Computed values

Ru2GeSi in P21 by PET-OMAD-S (machine-learned potential) -> formation energy -0.51 eV per atom
YInN2 in P4/mmm, (110) surface, 9.5 Å film by GGA-PBEsol -> density of states within about 0.2 eV of the Fermi level 0.052 states/eV per atom
wurtzite CdS in P6_3mc, hexagonal, (11-20) surface, 6.3 Å film by PW91 -> ionization energy 6.07 eV; vs observed: CdS (P63mc): ionisation energy 7.21 eV
ScAg2 in I4/mmm, (001) surface, 17.9 Å film by GGA-PBE -> density of states within about 0.2 eV of the Fermi level 0.667 states/eV per atom
Ti2C in R-3m, (11-20) surface, 4.6 Å film by GGA-PBE -> work function 3.26 eV
PbFCl-type PrOCl in P4/nmm by LDA -> largest spin moment on one atom 1.948 μB
CdI2-type HfSe2, sheet, 4 layers by PBE+D3(BJ) -> cleavage energy 0.46 J/m²
Ge2SiN4 in I-42d, neutral N vacancy, 28-atom cell by GGA-PBEsol (remark: doubtful) -> net spin moment of the cell 0.499 μB, largest spin moment on one atom 0.088 μB
tetragonal Ti2CTe2 in I4/mmm, tetragonal, point defect Sb_Te, 1 in 10 by r2SCAN+SOC -> density of states within about 0.4 eV of the Fermi level 0.623 states/eV per atom
trigonal AlGa4InN6 in P3m1, trigonal by PET-OMat-S (machine-learned potential) -> formation energy -0.53 eV per atom
Li3Sb in Fm-3m, (110) surface, 11.5 Å film by GGA-PBE (remark: doubtful: it includes the strain energy of another functional's geometry) -> surface energy 0.56 J/m²
tetragonal Pt6CoHf in P4/mmm, tetragonal, point defect Ga_Co, 1 in 4 by GGA-PBEsol -> density of states within about 0.4 eV of the Fermi level 0.886 states/eV per atom, spin polarisation near the Fermi level -9.63 %, net spin moment of the cell 3.423 μB, largest spin moment on one atom 2.159 μB
monoclinic Al2In3P2As3 in Cm, monoclinic, (010) surface, 6.2 Å film by r²SCAN -> mean distance to the nearest neighbour 2.438 Å, distance between the film's outermost nuclei 4.785 Å, shortest distance between two atoms 2.312 Å
GaTe, sheet by revPBE -> ionization energy 4.99 eV
orthorhombic Pb4Pt in Ccce, orthorhombic, (001) surface, 10.0 Å film by GGA-PBE -> work function 3.89 eV
triclinic Al5SbP3As in P1, triclinic by GGA-PBE -> mean distance from Sb to its 4 nearest neighbours 2.644 Å